amorphous InGaZnO4 cooled from the melt at 270 K/ps, Ga atom (bonded to 4 O at 1.82 to 1.87 Å), defect-free, quenched sample 2; r²SCAN with semicore states (remark: such values missed their lab check; a learned potential made the glass); nuclear quadrupole coupling constant C_Q of ⁷¹Ga: 10.1 MHz